First-principles data

KBrI6 in R-3m | HSE06 | calculated band gap: 1.93 eV
Hf2Rh6C in Fm-3m | PBEsol+SOC | calculated band gap: 0.00 eV